First-principles data

2H-MoS2 (P63/mmc), Ti on Mo's site next to interstitial H, 2H polytype, at the measured lattice, charge -1, Cs symmetry | PBEsol (remark: the structure may be metastable in r2SCAN) | bond length r(H–S) in the defect centre 1.378 Å